Simulation summary

InGa₆P₄Sb₃ [Cm], ε = +1.5% along [010], all other strain components zero by r2SCAN meta-GGA => mean distance to the nearest neighbour 2.443 Å, shortest distance from P to its first shell of neighbours 2.356 Å, longest distance from P to its first shell of neighbours 2.570 Å